We ran LAK on r2SCAN geometries on an O atom (bonded to 1 In and 3 Zn; 3.07 Å from the defect) at an O vacancy holding one H (charge +1; as H on metal; the missing O was bonded to 1 In, 1 Ga and 2 Zn; nearest metals Zn at 2.1 Å, Ga at 2.1 Å, In at 2.1 Å, Zn at 2.3 Å and Zn at 3.3 Å) in amorphous InGaZnO4 (remark: such values missed their lab check; a learned potential made the glass) and found that its NQCC C_Q for ¹⁷O is 2.81 MHz.